Simulation summary

1. lanthanum hafnium antimonide (LaHfSb) (I4/mmm): DFT (r2SCAN) net moment 0.0 μB per atom
2. alpha-RhBi2: r2SCAN+rVV10 net moment 0.0 μB per atom
3. PbBiInSn6Te9 (P3): DFT (r2SCAN) net moment 0.0 μB per atom
4. ruthenium osmium silicide (RuOsSi4) (Cm): DFT (r2SCAN) net moment 0.0 μB per atom
5. cesium calcium chloride (Cs2CaCl4) (I4/mmm): DFT (r2SCAN) net moment 0.0 μB per atom
6. CaY2Be2Si2O10 (P2_1/c): DFT (r2SCAN) net moment 0.0 μB per atom
7. YDS (P2/c): r2SCAN+rVV10 net moment 0.0 μB per atom
8. Ra2ZnTeO6 (Fm-3m): HSEsol net moment 0.0 μB per atom
9. silver(I) chloride (P6_3/mmc): r2SCAN+rVV10 net moment 0.0 μB per atom
10. TlCaPb2SnV3O12 (P-1): hybrid DFT (HSE06) net moment 0.0 μB per atom
11. Ga13BiAs12 (R3): DFT (r2SCAN) net moment 0.0 μB per atom
12. Li2Be8C3N2 (R-3m): DFT (r2SCAN) net moment 0.0 μB per atom
13. Cr2GeO6 (P42/mnm): DFT (r2SCAN) net moment 0.4 μB per atom
14. lead rhodium oxide (PbRh3O6) (Cmcm): DFT (r2SCAN) net moment 0.0 μB per atom
15. intermetallic Sr5AuBi3 (P6_3/mcm): r2SCAN+rVV10 net moment 0.0 μB per atom
16. Ti2GeO6 (I4_1/amd): DFT (r2SCAN) net moment 0.0 μB per atom